crystal; space group; case; functional; EA [eV]
V9S8; P1, triclinic; (010) surface plane, terminated by 2 S, with V beneath, from the bulk band edges; r²SCAN; 4.90